First-principles data

According to MEAM (force field), Ni5 V1 (Cmmm, No. 65) (uniaxially strained by +1.5% along [001]) (remark: doubtful: it relaxed to a cell whose proportions differ from the given one's by over 8%) has a volume of 11.7 Å³ per atom.
According to r²SCAN-L, Al5 Cu4 Ta1 (P4/mmm, No. 123) (remark: doubtful: it includes the strain energy of another functional's geometry) has an energy of formation of -0.17 eV per atom.